compound  case  theory  remark  result
reaction Ru(chd)(CO)3* → Ru(chd)(CO)2* + CO* on Ru/Si-terminated CsCl-type RuSi(110)  chd: 1,3-cyclohexadiene  rev-vdW-DF2  this method puts whole depositions too far uphill  reaction energy relative to isolated adsorbed species, without coadsorbate interactions -1.20 eV
surface step CH3OH* → CH3* + OH* on aluminum/copper-terminated η2-CuAl(001), cell axes b < c < a  -  rev-vdW-DF2  not checked against measurements  reaction energy relative to isolated adsorbed species, without coadsorbate interactions -1.64 eV
the reaction HCOOH* → HCOO* + H* on Ru(0001) precovered with 1.9 chd per nm²  1.59 nm² cell, chd: 1,3-cyclohexadiene  r²SCAN+rVV10//rev-vdW-DF2  not checked against measurements  reaction energy relative to isolated adsorbed species, without coadsorbate interactions -1.53 eV
cleavage of C2H5* into C2H4* and H* on the Al/Cu-terminated (101) surface of θ-phase CuAl2  -  r²SCAN+rVV10//rev-vdW-DF2  not checked against measurements  reaction energy relative to isolated adsorbed species, without coadsorbate interactions 0.65 eV
Ge(001)-(2×1) with no spectator adsorbates around the reaction site  reaction B(C2H5)2* → BC2H5* + H* + C2H4(g) (β-hydride elimination; the group's β H atom goes to a surface Ge atom that is three or more bonds from its site) at the two atoms of one dimer (Ge-B(C2H5)2 and Ge-H), 2.56 nm² surface cell  HSE06-D3(BJ)//r²SCAN+rVV10  not checked against measurements  reaction energy to the separated products 2.62 eV
Si0.5Ge0.5(100)-(2×1) slab with every dimer atom bonded to a single F  etch step F(g) → F (on its neighbour Si), with the surface's Si-Si parted (the first reaction of F• near the Ge-Si back bond of (*Ge)(*Si)(*SiF)GeF), near the site: one Si atom starts bonded to Si at 2.34, Si at 2.37, Si at 2.37, Ge at 2.40 Å, 1.22 nm² cell  r²SCAN+rVV10  not checked against measurements; one random arrangement of the alloy  E(product) − E(separated reactants) -3.40 eV
reaction Rh(EtCp)(chd)* + O* → Rh(cyclo[CH2CHCHCHCHCH])(EtCp)* + OH* on Rh(100)  chd: 1,3-cyclohexadiene  r²SCAN+rVV10//rev-vdW-DF2  this method puts whole depositions too far uphill; an adsorbate's ring lies on the surface, and has nearly left its metal  reaction energy relative to isolated adsorbed species, without coadsorbate interactions -3.88 eV
reaction Al(N(CH3)2)I2* → Al(N(CH3)2)I* + I* on Al-terminated D023-ZrAl3(110)  -  rev-vdW-DF2  this method puts whole depositions too far uphill  reaction energy relative to isolated adsorbed species, without coadsorbate interactions -0.26 eV